Calculated properties

When the reaction (CH3)3CNH2* → CH3C(CH2)(CH3)NH2* + H* on Ru(0001) precovered with 2.5 acac per nm² (1.59 nm² cell, acac: acetylacetonate) is calculated with harmonic transition-state theory on optB88-vdW//rev-vdW-DF2 (remark: the same calculation in rev-vdW-DF2 missed its lab check on clean surfaces' barriers; any barrier to entering the layer is left out; may be too fast, as any rise to the separated fragments isn't counted), the base-10 logarithm of the reaction probability per incident gas molecule at 300 °C, if not blocked by the layer is -0.2. When a Si atom (bonded to 4 C) of intact adsorbed SiMe4 on bare monoclinic HfO2(001) (coverage 0.95 per nm²) is calculated with r²SCAN on r²SCAN+rVV10 geometries (remark: the surface is metastable, as it has a lower form), the Bader atomic charge q(Si) in the electronic ground state is 2.78 e, the q_Bader(Si) with the core hole (hole charge included) is 1.83 e and the increase in the adsorbate's Bader electron population with the core hole (an overestimate of the charge transfer) is 0.10. We ran r²SCAN+rVV10 on Ge(100)-(2×1) with each dimer capped by two H, one per atom, plus 3.1 adsorbed O per nm² (1.28 nm² cell) (remark: a rebuilt layer, which a real surface needn't reach; from a provisional projection) and found that its mean ICOHP of O–H pairs for added O bonded to 1 Ge and 1 H is -9.11 eV, its ICOBI O–H bond order averaged over added O with 1 Ge and 1 H neighbors is 0.80, its mean ICOHP(O–Ge) for added O with 1 Ge and 1 H neighbours is -7.18 eV and its mean O-Ge bond order ICOBI for added O bonded to 1 Ge and 1 H is 0.81. When a freestanding (100)-oriented tetragonal ZrO2 (P42/nmc) thin film with a thickness of 8 cation layers (indexed on a 3.6 × 3.6 × 5.2 Å cell, with 3 × (O added as a peroxide) on each face per 37 Å² cell) is calculated with r²SCAN+rVV10 (remark: not checked against measurements; it may have no barrier to the lower form; only metastable), the energy relative to the most stable structure found for this film is 49 meV per cation and the absolute vacuum-level difference between the two surfaces is 0.40 eV. We ran r²SCAN on HSE06 geometries on Al on Si's site next to B on Si's site in 3C-SiC (F-43m) (3C polytype, charge -1, spin 1/2, about Cs symmetry, nucleus: C with 3 Si at 1.85 to 1.87 Å and 1 Al at 1.98 Å, 3.39 Å from the atom with the most spin) (remark: in a test radical the isotropic part was over 25% off the all-electron value) and found that its isotropic ¹³C hyperfine coupling constant is 6.08 MHz and its b(¹³C) (where A∥ = a + 2b) is 3.54 MHz. We ran G0W0@ωB97X-D3(BJ)//ωB97X-D3(BJ) on gaseous MoHCl4 (name: tetrachlorohydridomolybdenum) (remark: not checked against measurements) and found that its E_B of occupied level 7 (numbered from the HOMO, degenerate levels grouped) is 13.1 eV, its E_B of occupied level 8 (numbered from the HOMO, degenerate levels grouped) is 13.6 eV, its E_B of occupied level 9 (numbered from the HOMO, degenerate levels grouped) is 14.2 eV, its E_B of occupied level 10 (numbered from the HOMO, degenerate levels grouped) is 14.2 eV, its E_B of occupied level 11 (numbered from the HOMO, degenerate levels grouped) is 14.4 eV and its E_B of occupied level 12 (numbered from the HOMO, degenerate levels grouped) is 14.6 eV. We ran HSE on interstitial F near the interface of amorphous Al2O3 on amorphous InGaZn4O7 (0.3 Å into the amorphous Al2O3 from interface 1, bonded to 2 Al at charge +3, bonded to 1 Al + 1 Zn at charge -1) (remark: one site in one model) and found that its net spin moment, q = 0 is 1 μB, its F–Al bond length, the shortest bond of the F atom, in charge state 0 is 1.922 Å, its IAO atomic charge of F for the defect in charge state 0 is -0.61 e and its largest atomic Hirshfeld spin population, on O, charge state 0 is 0.69 μB. We ran ωB97M-V/SMD//B3LYP-D4 with 12 explicit outer waters on the aqueous [Co(C3H4N2)(H2O)5]³⁺/²⁺ couple (ligand, in any protonation state: imidazole) (remark: the method's mean absolute error on like measurements is 0.19 V; a species may have a lower form) and found that its standard electrode potential relative to the standard hydrogen electrode (SHE) is 1.46 V. We ran r²SCAN on dissolved In in MoC (P-6m2) (rich limits set by the pure elements or spontaneous vacancies, ignoring other compounds) (remark: this method missed its lab check; this route is in doubt) and found that its equilibrium activation energy for diffusion by the Mo vacancy mechanism, relative to its most stable site (Mo-rich limit) is 8.67 eV, its Q (V_C mechanism, equilibrium, Mo-rich, from the most stable site) is 7.57 eV, its Q (V_Mo mechanism, equilibrium, C-rich, from the most stable site) is 8.24 eV and its equilibrium activation energy for diffusion by the C vacancy mechanism, relative to its most stable site (C-rich limit) is 8.85 eV. When the reaction Al(CH3CH(CH2)CH3)2(Cp)* → Al(CH3CH(CH2)CH3)(Cp)* + CH3CH(CH2)CH3* on Al-terminated D023-ZrAl3(110) is calculated with harmonic transition-state theory on r²SCAN+rVV10//rev-vdW-DF2 (remark: the same calculation in rev-vdW-DF2 missed its lab check on barriers), the log10(k_1/s⁻¹), forward step, T = 200 °C is 11.9, the log10(k_1/s⁻¹), forward step, T = 300 °C is 12.0, the log10(k_1/s⁻¹), forward step, T = 400 °C is 12.1, the log10 of the site-normalized backward rate constant in s⁻¹ at unit coverages, 300 °C is 7.1 and the log10 of the reaction probability per gas-surface collision at 300 °C is 0.0. When the TiN/o-Hf0.5Zr0.5O2/TiN stack in short circuit ((001)-oriented Pca2_1 film, Ti-terminated (111) electrodes) (8 cation planes thick, ordered alloy, rock-salt TiN strained to fit the film, abrupt single-domain model, polarization counted from cubic fluorite, with Al in place of the metal of the electrode's first plane at its top interface, at the bottom electrode) is calculated with spin-polarized r²SCAN+rVV10 on geometries relaxed without spin (remark: the same calculation in r2SCAN+rVV10 missed its lab check; electrons in the film probably pin an interface's barrier; includes any change in the interface's bonding), the ferroelectric modulation of the electron barrier height (polarisation away from minus towards the electrode) is 0.56 eV. We ran r²SCAN+rVV10 on a C atom (in C2H5O; bonded to 3 H and C) of reacted EtOH (split into C2H5O (on Y) and H (on O)) on uncovered (111) face of Y2O3 in its bixbyite form (coverage 0.52 per nm²) (remark: other products may be lower) and found that its minimum C–H bond length is 1.09 Å, its max. C-H bond distance is 1.10 Å, its length of the C–C bond is 1.52 Å and its vertical distance above the highest heavy atom of the adsorbate-free surface is 1.9 Å. When a Ge atom (bonded to 2 Si at 2.45 to 2.46 Å and 1 Ge at 2.53 Å; 0.0 Å from the defect's centre; 0.7 Å into the Si0.5Ge0.5 from the interface) at a Ge dangling bond (backed by two Si and one Ge) (charge -1; 0.7 Å into the Si0.5Ge0.5 from the interface) in a stack of SiO2 on relaxed Si0.5Ge0.5(001) is calculated with HSE (remark: one small model of the interface; the alloy is an ordered stand-in), the ground-state intrinsic atomic orbital (IAO) charge on the germanium atom is -0.31 e. When an O atom (bonded to 1 Ga and 2 Zn; 3.07 Å from the defect) at an O vacancy (charge 0; the missing O was bonded to 2 Ga and 1 Zn; nearest metals Ga at 1.4 Å, Zn at 1.9 Å, Ga at 2.0 Å, Ga at 3.3 Å and Ga at 3.4 Å) in a-GaZnO (Ga:Zn = 1:1) is calculated with LAK on r²SCAN geometries (remark: such values missed their lab check; a learned potential made the glass), the ¹⁷O NMR quadrupolar coupling parameter C_Q is 4.42 MHz. We ran r²SCAN on the Cl(i) defect in WC (P-6m2, No. 187) (Cl takes a site of C and pushes that atom out, under 1 bar of Cl2, if no compound forms) (remark: not checked against measurements; the small cell strains the interstitial, raising its energy) and found that its common logarithm of the equilibrium Cl-to-host atom ratio in solid solution at 100 °C is -120.9, its common logarithm of the equilibrium Cl-to-host atom ratio in solid solution at 400 °C is -69.1 and its common logarithm of the equilibrium Cl-to-host atom ratio in solid solution at 800 °C is -45.0. When a free-standing 2.08 nm thick (0001) film of Al3Pt2 (P-3m1, No. 164) (20 atomic layers, both faces Al-terminated and cut 0.97 Å above the next Pt layer, 300 K, current along [1-100]) is calculated with PBEsol on rescaled r²SCAN geometries (remark: not checked against measurements), the ballistic-limit G/W (chemical potential shift Δμ = -0.2 eV) is 13.9 G₀/nm, the ballistic-limit G/W (chemical potential shift Δμ = -0.1 eV) is 13.1 G₀/nm, the ballistic-limit G/W (chemical potential shift Δμ = +0.1 eV) is 11.6 G₀/nm and the ballistic-limit G/W (chemical potential shift Δμ = +0.2 eV) is 10.9 G₀/nm.